[r²SCAN] K4InI3Br2 [C2/m]: shortest In nearest-neighbour distance = 3.452 Å, largest In–ligand distance in the first coordination shell = 3.489 Å
[r²SCAN] In2GaAlP4 [Cm]: shortest In nearest-neighbour distance = 2.505 Å, largest In–ligand distance in the first coordination shell = 2.557 Å
[HSE] Al2InGa2As5 [Cm]: shortest In nearest-neighbour distance = 2.600 Å, largest In–ligand distance in the first coordination shell = 2.630 Å